Simulation summary

gaseous ZnMe(hfac)⁺, doublet, cation of: (hexafluoroacetylacetonato)(methyl)zinc by ωB97X-D3(BJ) → vibrational zero-point energy 2.773 eV
gaseous Hf(OMe)4(CO), name: carbonyltetramethoxohafnium by ωB97X-D3(BJ) → vibrational zero-point energy 4.683 eV
gaseous YCl2(OiPr)⁺, doublet, cation of: dichloro(isopropoxo)yttrium by ωB97X-D3(BJ) → vibrational zero-point energy 2.667 eV
gaseous Mo(NH2)3, name: triamidomolybdenum by ωB97X-D3(BJ) → vibrational zero-point energy 2.026 eV
gaseous CrH, name: chromium monohydride by ωB97X-D3(BJ) → vibrational zero-point energy 0.099 eV, vibrational constant ω$_e$ 1596 cm-1
gaseous TaO2H, name: hydridodioxotantalum by ωB97X-D3(BJ) → vibrational zero-point energy 0.331 eV
gaseous ScH⁺, doublet, cation of: scandium monohydride by ωB97X-D3(BJ) → vibrational zero-point energy 0.104 eV, vibrational constant ω$_e$ 1670 cm-1
gaseous SnCp⁺, singlet, cation of: (cyclopentadienyl)tin by ωB97X-D3(BJ) → vibrational zero-point energy 2.307 eV
gaseous SeCl⁻, singlet, anion of: selenium monochloride by ωB97X-D3(BJ) → vibrational zero-point energy 0.023 eV, vibrational constant ω$_e$ 372 cm-1
gaseous RhCp(N2), name: (cyclopentadienyl)(dinitrogen)rhodium by ωB97X-D3(BJ) (remark: a ground state's spin is unsure) → vibrational zero-point energy 2.494 eV
gaseous SiMe2(SMe), name: (methanethiolato)dimethylsilicon by ωB97X-D3(BJ) → vibrational zero-point energy 3.093 eV
gaseous InF2I, name: difluoroiodoindium by ωB97X-D3(BJ) → vibrational zero-point energy 0.113 eV
gaseous SiBr2, name: dibromosilylene by ωB97X-D3(BJ) → vibrational zero-point energy 0.061 eV
gaseous SnCpCl3⁺, doublet, cation of: trichloro(cyclopentadienyl)tin by ωB97X-D3(BJ) → vibrational zero-point energy 2.368 eV
gaseous GaH(OiPr), name: hydrido(isopropoxo)gallium by ωB97X-D3(BJ) → vibrational zero-point energy 2.831 eV
gaseous SnMeBr2, name: dibromo(methyl)tin by ωB97X-D3(BJ) → vibrational zero-point energy 1.022 eV, lowest vibrational frequency in the harmonic approximation 71 cm-1, maximum harmonic wavenumber ν̃_max 3202 cm-1
gaseous Ge(OH)(hfac)⁺, doublet, cation of: (hexafluoroacetylacetonato)(hydroxo)germanium by ωB97X-D3(BJ) → vibrational zero-point energy 2.225 eV
gaseous HSO2⁺, singlet, rearranged, cation of: hydridodioxosulfur by ωB97X-D3(BJ) → vibrational zero-point energy 0.503 eV
gaseous IrO2I⁻, doublet, anion of: iododioxoiridium by ωB97X-D3(BJ) → vibrational zero-point energy 0.163 eV
gaseous MoMeF, name: fluoro(methyl)molybdenum by ωB97X-D3(BJ) → vibrational zero-point energy 0.982 eV, lowest vibrational frequency in the harmonic approximation 136 cm-1, maximum harmonic wavenumber ν̃_max 3132 cm-1
gaseous AlH(OSiH3)⁻, singlet, anion of: hydrido(siloxo)aluminium by ωB97X-D3(BJ) → vibrational zero-point energy 0.933 eV, lowest vibrational frequency in the harmonic approximation 142 cm-1, maximum harmonic wavenumber ν̃_max 2188 cm-1
gaseous MgH(OEt), name: ethoxohydridomagnesium by ωB97X-D3(BJ) → vibrational zero-point energy 2.049 eV
gaseous TiF⁺, triplet, cation of: titanium monofluoride by ωB97X-D3(BJ) → vibrational zero-point energy 0.047 eV, vibrational constant ω$_e$ 764 cm-1
gaseous SnH3⁻, singlet, anion of: tin trihydride by ωB97X-D3(BJ) → vibrational zero-point energy 0.440 eV